DFT results

Task: estimate the r²SCAN result for LaMg11Pd (C2/m).
Answer: second-order elastic constant C11 79.6 GPa, second-order elastic constant C12 27.8 GPa, second-order elastic constant C13 24.4 GPa, second-order elastic constant C22 78.7 GPa, second-order elastic constant C23 33.3 GPa and second-order elastic constant C33 80.7 GPa

Task: estimate the r²SCAN result for AgHfInPd (F-43m).
Answer: second-order elastic constant C11 149 GPa, second-order elastic constant C12 137 GPa and second-order elastic constant C44 74.1 GPa

Q: What does r²SCAN give for CoIrNi2 (P2/m)?
A: The second-order elastic constant C46 is -39.5 GPa.

Q: What does r2SCAN+rVV10 give for BiSb3Te4Y8 (R-3m)?
A: The second-order elastic constant C11 is 115 GPa, the second-order elastic constant C12 is 33.6 GPa, the second-order elastic constant C13 is 49.1 GPa, the second-order elastic constant C33 is 95.2 GPa, the second-order elastic constant C44 is 56.4 GPa and the second-order elastic constant C14 is -22.8 GPa.

Q: What does r²SCAN give for CaP4Ru6 (P-6m2)?
A: The second-order elastic constant C11 is 390 GPa, the second-order elastic constant C12 is 146 GPa, the second-order elastic constant C13 is 182 GPa, the second-order elastic constant C33 is 329 GPa and the second-order elastic constant C44 is 114 GPa.

Task: estimate the r2SCAN+rVV10 result for MgMoO4 (C2/c).
Answer: second-order elastic constant C46 -0.7 GPa

Task: estimate the r²SCAN result for β-As2Mg3.
Answer: second-order elastic constant C11 109 GPa, second-order elastic constant C12 50.1 GPa, second-order elastic constant C13 27.8 GPa, second-order elastic constant C33 102 GPa, second-order elastic constant C44 27.0 GPa and second-order elastic constant C14 -15.6 GPa

Q: What does r²SCAN give for Co2IrZr2 (Immm)?
A: The second-order elastic constant C44 is 26.5 GPa, the second-order elastic constant C55 is 31.6 GPa and the second-order elastic constant C66 is 69.2 GPa.

Q: What does r2SCAN+rVV10 give for As3SnTe6 (P21/m)?
A: The second-order elastic constant C11 is 29.5 GPa, the second-order elastic constant C12 is 24.2 GPa, the second-order elastic constant C13 is 15.1 GPa, the second-order elastic constant C22 is 69.6 GPa, the second-order elastic constant C23 is 16.5 GPa and the second-order elastic constant C33 is 28.6 GPa.

Q: What does r²SCAN give for B4CrFe2 (Immm)?
A: The second-order elastic constant C44 is 221 GPa, the second-order elastic constant C55 is 186 GPa and the second-order elastic constant C66 is 203 GPa.

Q: What does r²SCAN give for MnZr5 (Cmmm)?
A: The second-order elastic constant C44 is 47.7 GPa, the second-order elastic constant C55 is 30.8 GPa and the second-order elastic constant C66 is 42.8 GPa.

Q: What does r²SCAN give for Ag2CdSiO4 (I-4)?
A: The second-order elastic constant C11 is 162 GPa, the second-order elastic constant C12 is 107 GPa, the second-order elastic constant C13 is 73.9 GPa, the second-order elastic constant C33 is 116 GPa, the second-order elastic constant C44 is 15.4 GPa and the second-order elastic constant C66 is 7.1 GPa.